Simulation summary

orthorhombic Bi9Al4Ba7 [Pmmn] was studied in r²SCAN+rVV10, where its avg. Bader charge (Ba) equals 1.30 e, its avg. Bader charge (Al) equals 1.29 e and its avg. Bader charge (Bi) equals -1.58 e. monoclinic IrCuCa2O6 [P2_1/c] was studied in r²SCAN (remark: elastically unstable), where its second-order elastic constant C44 equals 87.8 GPa, its second-order elastic constant C55 equals 68.0 GPa, its second-order elastic constant C66 equals -7.2 GPa, its second-order elastic constant C15 equals -8.1 GPa, its second-order elastic constant C25 equals 1.0 GPa and its second-order elastic constant C35 equals -6.3 GPa. orthorhombic WMgBa2N4 [Pmmn] was studied in r²SCAN (remark: elastically unstable), where its theoretical density equals 6.24 g/cm^3. hexagonal AlAgCuMg3Y3 [P-6] was studied in r²SCAN, where its 3p orbital population per Al atom (occupied states) equals 2.9 and its normalized first moment of the occupied Al 3p projected density of states about EF equals -1.60 eV. Within r²SCAN, Hf2Zr3Rh [Cmmm] is found to have a density of states at the Fermi level of 1.01 per eV per atom. Within r²SCAN with spin–orbit coupling, Zn2MnTe3 [P3m1] is found to have a magnetocrystalline anisotropy coefficient of 0.079 MJ/m³ and an E_MAE of 0.086 meV per magnetic atom. rhombohedral Zr6SbN [R-3] was studied in r²SCAN, where its 4d orbital population per Zr atom (occupied states) equals 3.0, its normalized first moment of the occupied Zr 4d projected density of states about EF equals -1.80 eV, its 5s orbital population per Sb atom (occupied states) equals 1.5, its normalized first moment of the occupied Sb 5s projected density of states about EF equals -10.47 eV, its 5p orbital population per Sb atom (occupied states) equals 3.6 and its normalized first moment of the occupied Sb 5p projected density of states about EF equals -3.89 eV. monoclinic CsTaCl6 (cesium hexachlorotantalate(V)) [C2/c] was studied in r²SCAN+rVV10 shifted to the HSE06 gap, where its direct absorption edge (α = 1 μm⁻¹) equals 4.13 eV, its calculated absorption onset relative to the band gap equals 0.10 eV, its direct absorption edge (α = 10 μm⁻¹) equals 4.22 eV, its direct optical absorption coefficient α at λ = 589 nm equals 0.00 per μm and its η_max of an ideal 0.5 μm thick solar cell (direct transitions only) equals 0.0 %. tetragonal FeMnScB2 [I-4m2] was studied in r²SCAN, where its shortest B–B bond length equals 1.84 Å, its shortest Fe–B distance equals 2.18 Å, its shortest Mn–B distance equals 2.18 Å and its shortest Sc–B distance equals 2.58 Å. orthorhombic SnSr4SbO [Cmcm] was studied in r²SCAN+rVV10, where its formation energy from the elements equals -1.56 eV/atom. Within r²SCAN, tetragonal Ga3Cs [I-4m2] is found to have a calculated direct-gap volume deformation potential aV of -2.41 eV and a K of 35.5 GPa. tetragonal Zr2HfMg2 [I4/mmm] was studied in r²SCAN, where its D(EF) with spin-orbit interaction equals 0.70 per eV per atom and its cohesive energy with SOC equals 4.15 eV/atom.